First-principles data

## Pb2HgCa4 in R-3m, no. 166
SevenNet-l3i5 (machine-learned potential) results
minimum optical phonon frequency ω_min at the Γ point (imaginary modes negative): 34.11 cm^-1

## NaClF in I4/mmm
r2SCAN meta-GGA results
CBM effective mass: 1.10 m_e

## RuZrTa6 in I4/mmm, no. 139
r2SCAN meta-GGA results
volumetric mass density: 14.95 g/cm^3
average nearest-neighbor distance ⟨dNN⟩: 2.834 Å
lattice parameter a: 4.659 Å
lattice constant c: 13.08 Å
Zr-site bond length averaged over the 8 nearest neighbours: 2.835 Å

## Hf6Zn4CdSi in Cmmm
HSE06 hybrid DFT results
computed Eg: 0.00 eV